First-principles data

We ran DFT-r2SCAN on orthorhombic Hf2CuGaGe2 in Immm and found that its average volume per atom is 16.6 A^3/atom.

When hexagonal Ti2Si in P-62m is calculated with DFT-r2SCAN, the average volume per atom is 15.7 A^3/atom.